* La2GeBr2 (space group P-3m1), at the lattice parameters of La2SiBr2: rev-vdW-DF2 incompressibility 26 GPa
* VMn2Si (space group P4/mmm), biaxial ε_∥ = +1.5%, (001) plane: WC orbital moment of the most magnetic element 0.016 μB, E(ε) − E(0) 6.521 meV per atom, mean in-plane normal stress in the tension-positive convention 6.369 GPa
* lithium fluorosilicate (space group P321), at the lattice parameters of Li2GeF6: HSE06 (remark: doubtful) reciprocal of the direction-averaged inverse hole effective mass 4.919 m_e
* NiIr7 (space group I4/mmm): PBEsol elastic stiffness c33 576.1 GPa, elastic stiffness c44 236.5 GPa, ν (Hill average) 0.263, v_L (polycrystal) 5.473 km/s, transverse sound velocity v_t of the polycrystalline aggregate 3.106 km/s, Debye temperature Θ_D from the average sound velocity 429.8 K
* YVO4 (space group I41/amd), -1% biaxial strain in the (100) plane: r2SCAN E(ε) − E(0) 3.186 meV per atom, mean in-plane normal stress in the tension-positive convention -3.571 GPa
* SrRh2Ga2 (space group Fddd): PBEsol G_Hill 33.33 GPa, aggregate Young's modulus Y (VRH) 88.68 GPa, ν (Hill average) 0.330, v_L (polycrystal) 4.264 km/s, transverse sound velocity v_t of the polycrystalline aggregate 2.146 km/s, Debye temperature Θ_D from the average sound velocity 264.6 K
* BaEr2MnO5 (space group Immm): HSE06 calculated electronic band gap 0.00 eV
* ZnGa2GeO6 (space group P-3m1): SevenNet-l3i5+D3(BJ) (machine-learned potential) incompressibility 89 GPa
* Fe2IrRh3Pt3 (space group Cm), biaxial ε_∥ = +0.5%, (010) plane: PBEsol (remark: not the ground state) density of electronic states g(E) within roughly 0.2 eV on either side of the Fermi level 1.233 states/eV per atom, spin polarisation of the electronic states near the Fermi level 5.23 %, highest spin magnetic moment among all atomic sites 2.905 μB, E(ε) − E(0) 0.797 meV per atom, mean in-plane normal stress in the tension-positive convention 1.705 GPa
* Ti2Cr2CN3 (space group Cmm2), +1% [001] uniaxial strain: r2SCAN density of electronic states g(E) within roughly 0.4 eV on either side of the Fermi level 0.305 states/eV per atom, highest spin magnetic moment among all atomic sites 2.584 μB, E(ε) − E(0) 1.403 meV per atom, tension-positive uniaxial stress 4.946 GPa
* Mg3La3Pt2Li (space group P-62m): OFR2 (remark: doubtful: it includes the strain energy of another functional's geometry) formation energy from the elements -0.63 eV/atom
* Mn4Co3Pd (space group P4/mmm): LDA (remark: doubtful: it relaxed to a cell whose proportions differ from the given one's by over 8%) incompressibility 188 GPa
* InMnVF6 (space group P-31c): PBEsol highest spin magnetic moment among all atomic sites 4.524 μB, relative energy vs. P312 ordering -0.286 meV per atom
* Cu4NiCd (space group P4/mmm), at the lattice parameters of Pt4NiCd: r2SCAN density of electronic states g(E) within roughly 0.2 eV on either side of the Fermi level 0.421 states/eV per atom
* Pb5Ge3O8 (space group I4mm): r2SCAN mean atomic volume 17.8 Å³/atom
* α-SrSiO3 (space group C2/c), -1.2% uniaxial strain along [010]: PBEsol calculated electronic band gap 4.63 eV
* LiZrRhSi (space group F-43m): MACE-MPA-0+D3(BJ) (machine-learned potential) mean atomic volume 14.2 Å³/atom
* BeCu2PbSe4 (space group Ama2), sheared by +1.5% between the [010] and [001] axes: BEEF-vdW density of electronic states g(E) within roughly 0.4 eV on either side of the Fermi level 0.419 states/eV per atom
* C15 LaNi2 (space group Fd-3m): PBEsol lowest zone-center optical phonon frequency (negative if imaginary) 104.1 cm⁻¹
* Sn4C2TeSe (space group P-6m2): LDA density of electronic states g(E) within roughly 0.2 eV on either side of the Fermi level 0.388 states/eV per atom
* CrMnPt6 (space group P4/mmm), biaxial ε_∥ = +1%, (110) plane: PBEsol density of electronic states g(E) within roughly 0.2 eV on either side of the Fermi level 1.151 states/eV per atom, spin polarisation of the electronic states near the Fermi level 50.04 %, highest spin magnetic moment among all atomic sites 3.734 μB, mean in-plane normal stress in the tension-positive convention 4.316 GPa
* In2GaS (space group Cmcm), biaxial ε_∥ = -2%, (010) plane: r2SCAN (remark: doubtful) E(ε) − E(0) 5.967 meV per atom
* BAl3As2P2 (space group Pm): LDA m_e* 0.36 m_e
* SnPb2TeO4Br2 (space group Amm2), +2.4% biaxial strain in the (100) plane, other dimensions held: PBEsol m_e* 0.33 m_e